| Compound | Space group | System | Method | Result |
|---|---|---|---|---|
| ordered W0.5Mo0.5S0.5Te1.5 | #156 | - | rVV10 | lattice constant a 3.493 Å; lattice constant c 13.82 Å |
| Ga4InAlAs6 | #8 | point defect Si_As (site 3 of 4), 1 in 18 | PBEsol | lattice constant a 7.024 Å; lattice constant b 12.13 Å; lattice constant c 7.036 Å; mean distance from the doped site to its 4 nearest neighbours 2.425 Å; change in volume per atom -0.125 % |